Simulation summary

compound, case, method, remark, result
amorphous indium gallium zinc oxide with an atomic ratio of In:Ga:Zn = 4:2:3, metal with a share of the trapped electrons at an O vacancy holding one H (charge -1; with two electrons trapped on metals), LAK ΔSCF on r2SCAN geometries, not checked against measurements; a learned potential made the glass; most sites may ionize in a larger cell; some sites include a lasting rearrangement of the glass; most sites are probably less stable than at charge +1, scatter (1σ) of the core-level In 3d binding-energy shift (over 18 sites where that is In) 0.30 eV
low-density a-InGaZnO4 model with ρ = 4.75 g·cm⁻³, metal atom (of those within 4 Å) whose 1s level changes most at an O vacancy (charge +2), r2SCAN ΔSCF, not checked against measurements; a learned potential made the glass; some sites aren't minima in HSE06; some sites include a lasting rearrangement of the glass, scatter (1σ) of the core-level In 3d binding-energy shift (over 12 sites where that is In) 0.30 eV
amorphous indium gallium zinc oxide with an atomic ratio of In:Ga:Zn = 1:1:2, metal atom (of those within 4 Å) whose 1s level changes most at interstitial H (charge +1), LAK ΔSCF on r2SCAN geometries, not checked against measurements; a learned potential made the glass; some sites include a lasting rearrangement of the glass, scatter (1σ) of the core-level In 3d binding-energy shift (over 4 sites where that is In) 0.11 eV; scatter (1σ) of the core-level Zn 2p binding-energy shift (over 12 sites where that is Zn) 0.33 eV
amorphous ternary oxide containing indium and zinc in a mole ratio of 2 to 1, metal with a share of the trapped electrons at interstitial H (charge -1; with two electrons trapped on metals), HSE06 ΔSCF on r2SCAN geometries, not checked against measurements; a learned potential made the glass; most sites may ionize in a larger cell; some sites aren't minima in HSE06; most sites include a lasting rearrangement of the glass; most sites are probably less stable than at charge +1, scatter (1σ) of the core-level In 3d binding-energy shift (over 13 sites where that is In) 0.24 eV
amorphous indium gallium zinc oxide with an atomic ratio of In:Ga:Zn = 5:1:3, metal with a share of the trapped electrons at an O vacancy holding one H (charge -1; with two electrons trapped on metals), LAK ΔSCF on r2SCAN geometries, not checked against measurements; a learned potential made the glass; most sites may ionize in a larger cell; most sites are probably less stable than at charge +1, scatter (1σ) of the core-level In 3d binding-energy shift (over 10 sites where that is In) 0.19 eV
amorphous In-Ga-Zn oxide (In:Ga:Zn = 3:1:2), metal atom (of those within 4 Å) whose 1s level changes most at an O vacancy (charge +2), LAK ΔSCF on r2SCAN geometries, not checked against measurements; a learned potential made the glass; some sites include a lasting rearrangement of the glass, scatter (1σ) of the core-level In 3d binding-energy shift (over 12 sites where that is In) 0.23 eV; scatter (1σ) of the core-level Zn 2p binding-energy shift (over 9 sites where that is Zn) 0.17 eV
amorphous ternary oxide containing indium and gallium in a mole ratio of 3 to 1, metal with a share of the trapped electrons at interstitial H (charge -1; with two electrons trapped on metals), r2SCAN ΔSCF, not checked against measurements; a learned potential made the glass; most sites may ionize in a larger cell; some sites aren't minima in HSE06; some sites include a lasting rearrangement of the glass; most sites are probably less stable than at charge +1, scatter (1σ) of the core-level In 3d binding-energy shift (over 25 sites where that is In) 0.25 eV
amorphous In-Ga-Zn oxide (In:Ga:Zn = 2:1:2), metal with a share of the trapped electrons at interstitial H (charge -1; with two electrons trapped on metals), r2SCAN ΔSCF, not checked against measurements; a learned potential made the glass; most sites may ionize in a larger cell; some sites aren't minima in HSE06; most sites include a lasting rearrangement of the glass; most sites are probably less stable than at charge +1, scatter (1σ) of the core-level In 3d binding-energy shift (over 19 sites where that is In) 0.24 eV